Simulation summary

Within optB88-vdW//rev-vdW-DF2, the reaction Al(hfac)(CH3)* → Al(hfac)* + CH3* on Ru(0001) (hfac: hexafluoroacetylacetonate) (remark: the same calculation in rev-vdW-DF2 missed its lab check) is found to have an activation energy from the adsorbed reactant of 0.98 eV.
Within rev-vdW-DF2, CH2C(CH2)NC dissociation into CH2CCH2 and CN on the Ni-terminated (100) surface of δ-Ni2Si (lattice axes b < a < c) (remark: this method missed its lab check) is found to have an activation energy from the adsorbed reactant of 1.39 eV.
*CH3C(CH3)NCCH3 → *CH3C(CH2)NCCH3 + *H on CoSi2(111) (Si-terminated) was studied in rev-vdW-DF2 (remark: this method missed its lab check), where its activation energy from the adsorbed reactant equals 0.87 eV.
Within RPBE//rev-vdW-DF2, Ti–ligand bond breaking in Ti(N(CH3)2)(NH)* to produce Ti(NH)* + N(CH3)2* on the N/Ti-terminated TiN(100) slab (remark: an earlier saddle may be higher) is found to have an activation energy from the adsorbed reactant of 1.60 eV.